Relaxed structures from a DFT study of these cases:
- Mo(CO)6 adsorbed on a full inhibitor layer of benzenethiol (bound by PhSH → C6H5S* + ½ H2; 2.8 per nm²) on bare TiN(100)
- the reaction [C6H5S]* + Mo(CO)6 → [C6H5S]Mo(CO)5* + CO at a full inhibitor layer of benzenethiol (bound by PhSH → C6H5S* + ½ H2; 2.8 per nm²) on bare TiN(100)
- the reaction Mo(CO)6 → Mo(CO)5* + CO* at a full inhibitor layer of benzenethiol (bound by PhSH → C6H5S* + ½ H2; 2.8 per nm²) on bare TiN(100)
- Mo(CO)6 adsorbed on a full inhibitor layer of benzenethiol (bound by PhSH → C6H5S* + ½ H2; 2.8 per nm²), less one molecule per cell, on bare TiN(100)
- the reaction Mo(CO)6 → Mo(CO)5* + CO* at a full inhibitor layer of benzenethiol (bound by PhSH → C6H5S* + ½ H2; 2.8 per nm²), less one molecule per cell, on bare TiN(100)
- the reaction [C6H5S]* + Mo(CO)6 → [C6H5S]Mo(CO)5* + CO at a full inhibitor layer of benzenethiol (bound by PhSH → C6H5S* + ½ H2; 2.8 per nm²), less one molecule per cell, on bare TiN(100)

They can include metastable forms and reference structures, such as a clean host or a free molecule. Learned potentials proposed many of the starting structures, and made any amorphous part.

A slab (C30H20MoN80O6S4Ti80), relaxed in r2SCAN+rVV10 with the first 80 atoms held:
221
Lattice="13.3585 0 0 0 13.3585 0 0 0 27.5" pbc="T T F"
N 0 0 6
N 6.679 0 6
Ti 4.676 0.668 6
Ti 11.355 0.668 6
N 2.672 1.336 6
N 9.351 1.336 6
Ti 0.668 2.004 6
Ti 7.347 2.004 6
N 5.343 2.672 6
N 12.023 2.672 6
Ti 3.34 3.34 6
Ti 10.019 3.34 6
N 1.336 4.008 6
N 8.015 4.008 6
Ti 6.011 4.676 6
Ti 12.691 4.676 6
N 4.008 5.343 6
N 10.687 5.343 6
Ti 2.004 6.011 6
Ti 8.683 6.011 6
N 0 6.679 6
N 6.679 6.679 6
Ti 4.676 7.347 6
Ti 11.355 7.347 6
N 2.672 8.015 6
N 9.351 8.015 6
Ti 0.668 8.683 6
Ti 7.347 8.683 6
N 5.343 9.351 6
N 12.023 9.351 6
Ti 3.34 10.019 6
Ti 10.019 10.019 6
N 1.336 10.687 6
N 8.015 10.687 6
Ti 6.011 11.355 6
Ti 12.691 11.355 6
N 4.008 12.023 6
N 10.687 12.023 6
Ti 2.004 12.691 6
Ti 8.683 12.691 6
Ti 0 0 8.112
Ti 6.679 0 8.112
N 4.676 0.668 8.112
N 11.355 0.668 8.112
Ti 2.672 1.336 8.112
Ti 9.351 1.336 8.112
N 0.668 2.004 8.112
N 7.347 2.004 8.112
Ti 5.343 2.672 8.112
Ti 12.023 2.672 8.112
N 3.34 3.34 8.112
N 10.019 3.34 8.112
Ti 1.336 4.008 8.112
Ti 8.015 4.008 8.112
N 6.011 4.676 8.112
N 12.691 4.676 8.112
Ti 4.008 5.343 8.112
Ti 10.687 5.343 8.112
N 2.004 6.011 8.112
N 8.683 6.011 8.112
Ti 0 6.679 8.112
Ti 6.679 6.679 8.112
N 4.676 7.347 8.112
N 11.355 7.347 8.112
Ti 2.672 8.015 8.112
Ti 9.351 8.015 8.112
N 0.668 8.683 8.112
N 7.347 8.683 8.112
Ti 5.343 9.351 8.112
Ti 12.023 9.351 8.112
N 3.34 10.019 8.112
N 10.019 10.019 8.112
Ti 1.336 10.687 8.112
Ti 8.015 10.687 8.112
N 6.011 11.355 8.112
N 12.691 11.355 8.112
Ti 4.008 12.023 8.112
Ti 10.687 12.023 8.112
N 2.004 12.691 8.112
N 8.683 12.691 8.112
N 0.001 0.003 10.246
Ti 4.671 0.66 10.227
Ti 11.339 0.654 10.248
N 2.673 1.337 10.247
Ti 0.677 2.01 10.22
Ti 7.355 1.993 10.231
N 5.345 2.671 10.241
N 12.021 2.667 10.241
Ti 3.341 3.37 10.22
Ti 10.019 3.358 10.217
N 1.329 4.01 10.242
N 8.008 4.005 10.245
Ti 5.998 4.686 10.223
Ti 12.677 4.683 10.224
Ti 2.014 5.997 10.226
Ti 8.698 5.995 10.228
N 6.681 6.679 10.244
Ti 4.661 7.326 10.232
Ti 11.346 7.332 10.229
N 9.354 8.017 10.245
Ti 0.674 8.715 10.237
Ti 7.349 8.685 10.221
N 5.339 9.343 10.242
N 12.025 9.347 10.249
Ti 3.341 10.038 10.237
Ti 10.036 10.035 10.25
N 8.021 10.683 10.243
Ti 6.013 11.359 10.204
Ti 12.697 11.352 10.232
Ti 2.007 12.662 10.235
N 6.677 0 10.262
N 9.349 1.335 10.254
N 4.006 5.346 10.255
N 10.688 5.343 10.253
N 0.004 6.687 10.251
N 2.67 8.019 10.252
N 1.339 10.689 10.258
N 4.012 12.025 10.262
N 10.686 12.023 10.252
Ti 8.673 12.682 10.257
Ti 0.004 0.006 12.245
Ti 5.353 2.681 12.232
Ti 12.027 2.675 12.235
Ti 6.675 6.68 12.234
Ti 13.349 6.679 12.244
Ti 9.354 8.004 12.242
N 6.036 11.306 12.199
N 4.661 0.711 12.311
Ti 2.667 1.348 12.265
Ti 9.329 1.343 12.279
N 0.669 2.007 12.331
N 3.341 3.339 12.283
N 10.017 3.327 12.275
Ti 1.326 4.003 12.275
Ti 8.01 4.01 12.276
N 6.018 4.677 12.334
N 12.701 4.676 12.331
N 1.981 6.023 12.334
Ti 2.665 8.017 12.252
N 7.349 8.673 12.336
Ti 5.352 9.333 12.266
Ti 12.043 9.347 12.271
Ti 8.018 10.665 12.275
N 12.681 11.361 12.311
Ti 4.038 12.039 12.344
Ti 10.678 12.036 12.309
Ti 6.651 13.346 12.337
N 11.362 0.683 12.389
N 7.337 2.005 12.358
Ti 3.998 5.339 12.414
Ti 10.684 5.333 12.4
N 8.667 6.019 12.351
N 4.672 7.346 12.379
N 11.355 7.345 12.365
N 0.678 8.678 12.354
N 3.355 10.016 12.352
N 10.024 10.007 12.387
Ti 1.363 10.719 12.427
N 2.02 12.714 12.357
N 8.671 12.692 12.397
O 10.777 12.097 14.622
S 5.359 12.495 14.625
H 11.99 9.97 14.704
S 10.619 4.963 14.867
S 3.829 5.111 14.895
C 6.122 10.954 14.946
S 1.321 11.079 14.855
C 2.698 3.767 15.047
C 9.311 3.809 15.026
H 0.937 5.001 15.049
H 4.28 9.848 15.022
C 7.525 10.851 15.035
H 8.12 11.754 14.95
H 10.599 2.077 15.063
H 4.217 2.228 15.133
C 3.151 2.432 15.149
C 9.573 2.425 15.134
C 1.313 3.984 15.095
C 7.977 4.227 15.124
H 7.755 5.287 15.061
C 5.363 9.774 15.07
C 12.644 9.221 15.153
C 2.259 1.38 15.338
C 0.422 2.926 15.319
C 8.134 9.628 15.324
H 2.64 0.368 15.445
C 8.55 1.531 15.422
C 0.887 1.627 15.445
H 12.723 3.163 15.406
C 6.959 3.321 15.442
H 11.093 7.741 15.363
C 5.986 8.556 15.36
C 0.632 9.548 15.382
H 9.214 9.583 15.419
H 8.779 0.477 15.53
H 5.372 7.669 15.492
C 12.134 7.988 15.543
C 7.369 8.479 15.505
H 0.207 0.799 15.625
C 7.242 1.978 15.614
H 5.951 3.706 15.567
H 7.851 7.541 15.758
C 10.877 12.125 15.776
H 6.466 1.273 15.881
C 1.442 8.604 16.021
C 12.954 7.056 16.171
H 2.48 8.849 16.219
C 0.93 7.373 16.407
H 12.545 6.103 16.482
H 1.584 6.655 16.89
C 11.309 0.851 17.769
O 11.532 1.969 17.783
Mo 10.934 12.185 17.8
C 10.57 10.161 17.922
C 12.973 11.823 17.912
C 8.909 12.517 17.869
O 7.783 12.687 17.946
O 10.346 9.048 18.029
O 0.722 11.632 18.085
C 10.929 12.262 19.865
O 10.914 12.31 21.003

A slab (C30H20MoN80O6S4Ti80), relaxed in r2SCAN+rVV10 with the first 80 atoms held:
221
Lattice="13.3585 0 0 0 13.3585 0 0 0 27.5" pbc="T T F"
N 0 0 6
N 6.679 0 6
Ti 4.676 0.668 6
Ti 11.355 0.668 6
N 2.672 1.336 6
N 9.351 1.336 6
Ti 0.668 2.004 6
Ti 7.347 2.004 6
N 5.343 2.672 6
N 12.023 2.672 6
Ti 3.34 3.34 6
Ti 10.019 3.34 6
N 1.336 4.008 6
N 8.015 4.008 6
Ti 6.011 4.676 6
Ti 12.691 4.676 6
N 4.008 5.343 6
N 10.687 5.343 6
Ti 2.004 6.011 6
Ti 8.683 6.011 6
N 0 6.679 6
N 6.679 6.679 6
Ti 4.676 7.347 6
Ti 11.355 7.347 6
N 2.672 8.015 6
N 9.351 8.015 6
Ti 0.668 8.683 6
Ti 7.347 8.683 6
N 5.343 9.351 6
N 12.023 9.351 6
Ti 3.34 10.019 6
Ti 10.019 10.019 6
N 1.336 10.687 6
N 8.015 10.687 6
Ti 6.011 11.355 6
Ti 12.691 11.355 6
N 4.008 12.023 6
N 10.687 12.023 6
Ti 2.004 12.691 6
Ti 8.683 12.691 6
Ti 0 0 8.112
Ti 6.679 0 8.112
N 4.676 0.668 8.112
N 11.355 0.668 8.112
Ti 2.672 1.336 8.112
Ti 9.351 1.336 8.112
N 0.668 2.004 8.112
N 7.347 2.004 8.112
Ti 5.343 2.672 8.112
Ti 12.023 2.672 8.112
N 3.34 3.34 8.112
N 10.019 3.34 8.112
Ti 1.336 4.008 8.112
Ti 8.015 4.008 8.112
N 6.011 4.676 8.112
N 12.691 4.676 8.112
Ti 4.008 5.343 8.112
Ti 10.687 5.343 8.112
N 2.004 6.011 8.112
N 8.683 6.011 8.112
Ti 0 6.679 8.112
Ti 6.679 6.679 8.112
N 4.676 7.347 8.112
N 11.355 7.347 8.112
Ti 2.672 8.015 8.112
Ti 9.351 8.015 8.112
N 0.668 8.683 8.112
N 7.347 8.683 8.112
Ti 5.343 9.351 8.112
Ti 12.023 9.351 8.112
N 3.34 10.019 8.112
N 10.019 10.019 8.112
Ti 1.336 10.687 8.112
Ti 8.015 10.687 8.112
N 6.011 11.355 8.112
N 12.691 11.355 8.112
Ti 4.008 12.023 8.112
Ti 10.687 12.023 8.112
N 2.004 12.691 8.112
N 8.683 12.691 8.112
Ti 4.67 0.659 10.227
Ti 0.663 2.011 10.234
Ti 7.35 1.99 10.232
N 5.344 2.67 10.239
Ti 10.021 3.34 10.201
Ti 3.342 3.365 10.22
N 1.332 4.01 10.245
N 8.006 4.003 10.242
Ti 5.993 4.686 10.219
Ti 12.68 4.674 10.223
Ti 2.02 6.002 10.223
Ti 8.697 5.995 10.24
N 0.007 6.687 10.248
N 6.683 6.678 10.243
Ti 4.666 7.325 10.234
Ti 11.352 7.342 10.225
N 9.355 8.014 10.245
Ti 0.676 8.72 10.234
Ti 7.349 8.683 10.218
N 5.339 9.342 10.241
N 12.027 9.351 10.245
Ti 3.341 10.036 10.24
Ti 10.035 10.033 10.249
N 8.021 10.682 10.24
Ti 6.014 11.358 10.203
Ti 12.695 11.355 10.237
Ti 2.006 12.667 10.24
N 13.357 0.006 10.255
Ti 11.341 0.669 10.263
N 2.668 1.338 10.252
N 9.346 1.329 10.25
N 12.02 2.671 10.261
N 4.006 5.345 10.254
N 10.689 5.342 10.25
N 2.672 8.021 10.252
N 1.34 10.693 10.258
N 4.011 12.024 10.263
N 10.687 12.027 10.253
Ti 8.675 12.68 10.254
N 6.677 13.356 10.26
Ti 5.347 2.678 12.23
N 9.973 3.316 12.205
Ti 6.683 6.675 12.238
Ti 13.356 6.684 12.239
Ti 9.357 8.001 12.24
N 6.035 11.301 12.197
Ti 13.355 0.02 12.257
N 4.662 0.705 12.312
Ti 2.671 1.341 12.275
Ti 9.321 1.333 12.283
Ti 12.006 2.711 12.319
N 3.34 3.342 12.284
Ti 1.337 4.002 12.267
Ti 8.008 4.005 12.268
N 6.022 4.673 12.331
N 12.727 4.699 12.301
Ti 10.693 5.338 12.338
N 1.989 6.024 12.336
Ti 2.667 8.019 12.252
N 0.68 8.681 12.348
N 7.35 8.669 12.331
Ti 5.352 9.331 12.265
Ti 12.043 9.344 12.269
Ti 8.019 10.659 12.27
N 12.68 11.364 12.313
Ti 4.043 12.038 12.339
Ti 10.676 12.034 12.311
Ti 6.653 13.34 12.339
N 11.356 0.685 12.399
N 0.664 2.017 12.36
N 7.33 2 12.359
Ti 4.003 5.344 12.418
N 8.681 6.013 12.394
N 4.676 7.344 12.379
N 11.358 7.339 12.365
N 3.355 10.017 12.355
N 10.025 10.004 12.387
Ti 1.363 10.722 12.426
N 2.017 12.714 12.365
N 8.67 12.685 12.396
S 11.113 4.184 14.625
O 10.765 12.067 14.626
S 5.449 12.498 14.633
H 11.957 9.914 14.709
S 3.887 5.146 14.896
C 6.163 10.932 14.94
S 1.295 11.028 14.867
H 8.198 11.638 14.926
H 10.476 1.424 14.975
H 4.518 2.317 14.987
C 9.6 3.391 14.973
H 8.427 5.189 15.031
H 4.273 9.908 15.025
C 7.56 10.767 15.021
C 9.554 1.987 15.085
C 3.444 2.422 15.105
C 2.879 3.712 15.104
C 8.401 4.108 15.115
C 12.621 9.154 15.122
C 5.352 9.787 15.069
H 3.131 0.308 15.327
C 2.663 1.286 15.303
C 1.492 3.809 15.281
H 1.026 4.788 15.288
H 11.084 7.655 15.273
C 8.115 9.52 15.318
C 8.365 1.349 15.426
C 5.921 8.543 15.359
H 9.193 9.431 15.414
C 0.61 9.481 15.351
H 8.343 0.271 15.529
C 1.292 1.411 15.54
C 0.719 2.671 15.534
C 7.216 3.455 15.466
H 5.271 7.683 15.493
C 12.125 7.899 15.462
C 7.3 8.407 15.504
C 7.201 2.078 15.645
H 6.308 4.036 15.598
H 0.699 0.521 15.729
H 13.018 2.795 15.714
H 7.734 7.448 15.765
C 10.857 12.065 15.782
H 6.298 1.559 15.94
C 12.954 6.946 16.044
C 1.429 8.517 15.951
H 2.466 8.759 16.15
H 12.555 5.976 16.311
C 0.928 7.268 16.291
H 1.592 6.54 16.744
C 11.284 0.756 17.786
O 11.503 1.875 17.802
Mo 10.913 12.088 17.806
C 10.562 10.062 17.899
C 12.951 11.721 17.92
C 8.887 12.404 17.898
O 10.348 8.945 17.989
O 7.762 12.557 18.003
O 0.697 11.519 18.104
C 10.914 12.149 19.872
O 10.904 12.189 21.01

A slab (C30H20MoN80O6S4Ti80), relaxed in r2SCAN+rVV10 with the first 80 atoms held:
221
Lattice="13.3585 0 0 0 13.3585 0 0 0 27.5" pbc="T T F"
N 0 0 6
N 6.679 0 6
Ti 4.676 0.668 6
Ti 11.355 0.668 6
N 2.672 1.336 6
N 9.351 1.336 6
Ti 0.668 2.004 6
Ti 7.347 2.004 6
N 5.343 2.672 6
N 12.023 2.672 6
Ti 3.34 3.34 6
Ti 10.019 3.34 6
N 1.336 4.008 6
N 8.015 4.008 6
Ti 6.011 4.676 6
Ti 12.691 4.676 6
N 4.008 5.343 6
N 10.687 5.343 6
Ti 2.004 6.011 6
Ti 8.683 6.011 6
N 0 6.679 6
N 6.679 6.679 6
Ti 4.676 7.347 6
Ti 11.355 7.347 6
N 2.672 8.015 6
N 9.351 8.015 6
Ti 0.668 8.683 6
Ti 7.347 8.683 6
N 5.343 9.351 6
N 12.023 9.351 6
Ti 3.34 10.019 6
Ti 10.019 10.019 6
N 1.336 10.687 6
N 8.015 10.687 6
Ti 6.011 11.355 6
Ti 12.691 11.355 6
N 4.008 12.023 6
N 10.687 12.023 6
Ti 2.004 12.691 6
Ti 8.683 12.691 6
Ti 0 0 8.112
Ti 6.679 0 8.112
N 4.676 0.668 8.112
N 11.355 0.668 8.112
Ti 2.672 1.336 8.112
Ti 9.351 1.336 8.112
N 0.668 2.004 8.112
N 7.347 2.004 8.112
Ti 5.343 2.672 8.112
Ti 12.023 2.672 8.112
N 3.34 3.34 8.112
N 10.019 3.34 8.112
Ti 1.336 4.008 8.112
Ti 8.015 4.008 8.112
N 6.011 4.676 8.112
N 12.691 4.676 8.112
Ti 4.008 5.343 8.112
Ti 10.687 5.343 8.112
N 2.004 6.011 8.112
N 8.683 6.011 8.112
Ti 0 6.679 8.112
Ti 6.679 6.679 8.112
N 4.676 7.347 8.112
N 11.355 7.347 8.112
Ti 2.672 8.015 8.112
Ti 9.351 8.015 8.112
N 0.668 8.683 8.112
N 7.347 8.683 8.112
Ti 5.343 9.351 8.112
Ti 12.023 9.351 8.112
N 3.34 10.019 8.112
N 10.019 10.019 8.112
Ti 1.336 10.687 8.112
Ti 8.015 10.687 8.112
N 6.011 11.355 8.112
N 12.691 11.355 8.112
Ti 4.008 12.023 8.112
Ti 10.687 12.023 8.112
N 2.004 12.691 8.112
N 8.683 12.691 8.112
N 13.355 0.003 10.221
Ti 4.67 0.65 10.217
Ti 7.344 1.998 10.228
N 5.343 2.671 10.24
Ti 10.026 3.34 10.203
Ti 3.349 3.372 10.221
N 1.337 4.003 10.238
N 8.013 4.004 10.243
Ti 6.004 4.689 10.21
Ti 12.692 4.67 10.22
N 4.013 5.346 10.246
Ti 2.026 6.008 10.214
Ti 8.7 5.996 10.244
N 0.009 6.684 10.239
N 6.687 6.681 10.243
Ti 4.666 7.326 10.231
Ti 11.35 7.334 10.226
N 9.355 8.013 10.249
Ti 0.677 8.71 10.22
Ti 7.349 8.686 10.225
N 5.337 9.344 10.245
N 12.025 9.357 10.248
Ti 10.027 10.029 10.235
N 8.017 10.682 10.242
Ti 6.011 11.356 10.204
Ti 8.666 12.683 10.244
N 6.673 -0.001 10.26
Ti 11.367 0.663 10.275
N 2.667 1.338 10.255
N 9.348 1.329 10.252
Ti 0.647 1.983 10.25
N 12.021 2.67 10.266
N 10.694 5.339 10.258
N 2.675 8.024 10.25
Ti 3.337 10.041 10.26
N 1.334 10.69 10.281
Ti 12.705 11.385 10.267
N 4 12.024 10.265
N 10.684 12.029 10.256
Ti 1.978 12.672 10.262
Ti 2.674 1.352 12.244
Ti 5.348 2.686 12.229
N 9.972 3.319 12.211
Ti 0.01 6.692 12.226
Ti 6.689 6.681 12.239
Ti 12.022 9.357 12.25
N 6.03 11.308 12.196
Ti 0.001 0.017 12.345
N 4.65 0.718 12.294
Ti 9.322 1.33 12.277
Ti 12.006 2.713 12.344
N 3.351 3.341 12.338
Ti 1.362 4.001 12.253
Ti 8.019 4.006 12.277
N 6.037 4.672 12.302
N 12.746 4.703 12.286
Ti 10.717 5.329 12.34
N 2.004 6.021 12.323
Ti 2.68 8.01 12.255
Ti 9.366 7.994 12.252
N 0.669 8.664 12.316
N 7.351 8.673 12.336
Ti 5.343 9.343 12.279
Ti 8.012 10.661 12.274
N 12.667 11.338 12.349
Ti 10.654 12.029 12.311
Ti 6.639 13.347 12.335
N 11.318 0.691 12.374
N 0.675 2.042 12.364
N 7.329 1.998 12.353
Ti 4.014 5.357 12.412
N 8.69 6.014 12.392
N 11.371 7.34 12.379
N 4.686 7.353 12.356
N 3.34 10.016 12.398
N 10.017 10.005 12.373
Ti 1.331 10.654 12.419
Ti 4.006 12.043 12.355
N 2.029 12.695 12.388
N 8.655 12.69 12.371
C 13.168 0.165 14.457
H 1.519 4.506 14.527
S 11.323 4.01 14.594
O 10.492 12.071 14.571
S 5.317 12.573 14.596
H 13.259 7.611 14.727
S 4.211 5.47 14.836
H 8.731 5.188 14.935
C 6.045 11.019 14.933
C 9.771 3.307 15.003
C 8.622 4.115 15.047
C 5.257 9.859 15.031
H 4.18 9.95 14.953
S 0.941 10.31 15.048
H 8.066 11.765 14.985
C 2.058 3.781 15.144
C 7.438 10.885 15.051
H 10.507 1.292 15.199
C 9.627 1.925 15.205
C 7.37 3.556 15.315
H 6.5 4.207 15.342
C 5.839 8.625 15.336
C 8.006 9.647 15.346
C 11.107 11.387 15.3
C 0.73 7.564 15.427
C 8.374 1.384 15.492
C 7.244 2.191 15.548
H 0.331 2.587 15.48
C 3.384 4.068 15.489
O 10.612 7.637 15.455
H 5.198 7.759 15.462
C 7.215 8.515 15.506
H 9.077 9.592 15.476
O 12.902 0.336 15.552
H 8.286 0.323 15.688
C 1.376 2.724 15.723
C 1.486 8.722 15.66
H 6.277 1.75 15.758
H 7.665 7.563 15.768
C 11.202 8.572 15.782
H 0.241 5.588 16.079
C 0.907 6.433 16.207
C 4.003 3.252 16.442
C 2.016 1.893 16.637
C 2.502 8.672 16.617
Mo 12.058 10.238 16.57
H 5.008 3.487 16.768
H 3.068 9.568 16.835
C 3.331 2.168 16.994
H 1.489 1.063 17.087
C 1.904 6.402 17.177
C 2.717 7.512 17.354
C 12.854 11.818 17.638
H 3.837 1.542 17.72
C 10.476 10.327 17.736
H 2.042 5.517 17.785
C 12.938 9.027 18.047
H 3.5 7.498 18.104
O 13.266 12.637 18.318
O 9.531 10.403 18.392
O 13.294 8.404 18.929

A slab (C30H20MoN80O6S4Ti80), relaxed in r2SCAN+rVV10 with the first 80 atoms held:
221
Lattice="13.3585 0 0 0 13.3585 0 0 0 27.5" pbc="T T F"
N 0 0 6
N 6.679 0 6
Ti 4.676 0.668 6
Ti 11.355 0.668 6
N 2.672 1.336 6
N 9.351 1.336 6
Ti 0.668 2.004 6
Ti 7.347 2.004 6
N 5.343 2.672 6
N 12.023 2.672 6
Ti 3.34 3.34 6
Ti 10.019 3.34 6
N 1.336 4.008 6
N 8.015 4.008 6
Ti 6.011 4.676 6
Ti 12.691 4.676 6
N 4.008 5.343 6
N 10.687 5.343 6
Ti 2.004 6.011 6
Ti 8.683 6.011 6
N 0 6.679 6
N 6.679 6.679 6
Ti 4.676 7.347 6
Ti 11.355 7.347 6
N 2.672 8.015 6
N 9.351 8.015 6
Ti 0.668 8.683 6
Ti 7.347 8.683 6
N 5.343 9.351 6
N 12.023 9.351 6
Ti 3.34 10.019 6
Ti 10.019 10.019 6
N 1.336 10.687 6
N 8.015 10.687 6
Ti 6.011 11.355 6
Ti 12.691 11.355 6
N 4.008 12.023 6
N 10.687 12.023 6
Ti 2.004 12.691 6
Ti 8.683 12.691 6
Ti 0 0 8.112
Ti 6.679 0 8.112
N 4.676 0.668 8.112
N 11.355 0.668 8.112
Ti 2.672 1.336 8.112
Ti 9.351 1.336 8.112
N 0.668 2.004 8.112
N 7.347 2.004 8.112
Ti 5.343 2.672 8.112
Ti 12.023 2.672 8.112
N 3.34 3.34 8.112
N 10.019 3.34 8.112
Ti 1.336 4.008 8.112
Ti 8.015 4.008 8.112
N 6.011 4.676 8.112
N 12.691 4.676 8.112
Ti 4.008 5.343 8.112
Ti 10.687 5.343 8.112
N 2.004 6.011 8.112
N 8.683 6.011 8.112
Ti 0 6.679 8.112
Ti 6.679 6.679 8.112
N 4.676 7.347 8.112
N 11.355 7.347 8.112
Ti 2.672 8.015 8.112
Ti 9.351 8.015 8.112
N 0.668 8.683 8.112
N 7.347 8.683 8.112
Ti 5.343 9.351 8.112
Ti 12.023 9.351 8.112
N 3.34 10.019 8.112
N 10.019 10.019 8.112
Ti 1.336 10.687 8.112
Ti 8.015 10.687 8.112
N 6.011 11.355 8.112
N 12.691 11.355 8.112
Ti 4.008 12.023 8.112
Ti 10.687 12.023 8.112
N 2.004 12.691 8.112
N 8.683 12.691 8.112
N 0 0.003 10.23
Ti 4.672 0.652 10.227
Ti 7.34 1.997 10.232
N 5.341 2.67 10.241
Ti 10.025 3.336 10.204
Ti 3.347 3.369 10.222
N 1.334 4.005 10.248
N 8.009 4.002 10.244
Ti 5.998 4.684 10.216
Ti 12.687 4.681 10.222
N 4.006 5.346 10.245
Ti 2.011 6.016 10.219
Ti 8.696 5.993 10.242
N 0.007 6.685 10.239
N 6.685 6.678 10.24
Ti 4.667 7.324 10.226
Ti 11.361 7.334 10.23
N 2.673 8.026 10.249
N 9.357 8.01 10.244
Ti 0.668 8.704 10.236
Ti 7.346 8.685 10.211
N 5.337 9.345 10.235
Ti 10.034 10.027 10.228
N 8.021 10.683 10.231
Ti 6.014 11.358 10.196
Ti 8.671 12.683 10.248
N 6.676 -0.001 10.259
Ti 11.369 0.661 10.28
N 2.666 1.34 10.259
N 9.348 1.328 10.253
Ti 0.647 1.984 10.255
N 12.02 2.672 10.269
N 10.69 5.338 10.256
N 12.028 9.356 10.251
Ti 3.337 10.042 10.26
N 1.339 10.691 10.276
Ti 12.714 11.378 10.277
N 4.004 12.025 10.265
N 10.689 12.027 10.255
Ti 1.985 12.681 10.258
Ti 5.339 2.682 12.236
N 9.966 3.316 12.21
Ti 6.687 6.677 12.235
Ti 2.679 8.014 12.248
Ti 9.355 7.994 12.237
N 6.035 11.306 12.176
N 4.657 0.708 12.316
Ti 2.675 1.347 12.264
Ti 9.325 1.328 12.281
Ti 12.004 2.72 12.35
N 3.34 3.347 12.316
Ti 1.347 4.007 12.256
Ti 8.011 4.004 12.273
N 6.023 4.673 12.327
N 12.734 4.7 12.286
Ti 10.7 5.329 12.339
N 1.996 6.022 12.316
Ti 13.355 6.684 12.272
N 0.679 8.68 12.336
N 7.355 8.671 12.304
Ti 5.355 9.336 12.271
Ti 12.024 9.354 12.275
N 10.015 9.998 12.337
Ti 8.019 10.658 12.263
Ti 4.033 12.041 12.347
Ti 10.656 12.019 12.304
Ti 6.654 13.343 12.338
Ti 13.346 0.027 12.355
N 11.318 0.688 12.386
N 0.675 2.043 12.379
N 7.328 1.998 12.366
Ti 4.012 5.364 12.403
N 8.683 6.01 12.396
N 11.349 7.34 12.362
N 4.684 7.352 12.352
N 3.354 10.017 12.396
Ti 1.374 10.678 12.409
N 12.685 11.34 12.358
N 2.033 12.703 12.375
N 8.666 12.685 12.385
C 12.976 0.145 14.475
S 11.262 4.048 14.594
O 13.23 6.877 14.592
O 10.638 11.682 14.585
S 5.492 12.476 14.616
H 4.419 9.819 14.84
S 3.958 5.516 14.851
C 5.497 9.743 14.895
C 6.259 10.923 14.855
H 8.27 11.697 14.943
H 4.877 2.81 15.005
C 9.723 3.325 15.012
H 8.654 5.19 15.013
C 12.855 7.897 15.014
S 1.128 10.755 15.028
C 7.655 10.806 14.967
C 11.28 10.787 14.985
H 10.489 1.315 15.129
C 8.569 4.115 15.134
C 9.606 1.937 15.2
C 3.121 4.018 15.245
C 6.092 8.509 15.172
C 8.237 9.562 15.222
C 3.823 2.806 15.261
H 5.461 7.633 15.271
H 9.31 9.503 15.338
C 7.465 8.415 15.36
O 12.533 0.264 15.518
C 7.353 3.543 15.513
H 1.192 4.925 15.543
H 2.201 8.051 15.531
C 8.389 1.379 15.581
C 3.205 1.623 15.636
C 1.755 3.998 15.553
H 6.483 4.185 15.63
H 7.929 7.471 15.62
H 3.778 0.704 15.672
H 8.323 0.314 15.767
C 7.264 2.176 15.752
C 1.135 2.808 15.935
C 1.861 1.625 16
H 6.334 1.723 16.071
Mo 12.419 9.555 16.079
C 2.41 10.128 16.092
H 0.082 2.823 16.19
C 2.692 8.762 16.188
H 1.399 0.71 16.342
C 10.886 8.582 16.872
C 3.071 11.021 16.936
H 2.863 12.081 16.855
C 3.58 8.298 17.148
H 3.774 7.233 17.211
O 10.031 7.965 17.338
C 12.343 11.12 17.421
C 0.102 8.687 17.641
C 3.974 10.55 17.883
C 4.219 9.189 18.003
O 12.341 11.957 18.195
H 4.477 11.255 18.535
O 0.551 8.242 18.589
H 4.91 8.823 18.752
